DFT results

formula  symmetry  system  theory  result
SnGeSi10  Pm  -  GFN1-xTB (tight binding)  bulk elastic modulus 82 GPa
BaSrCl4  P4/mmm  (1 0 1) slab, t_film = 16.3 Å  PBEsol+D3  electron affinity 1.5 eV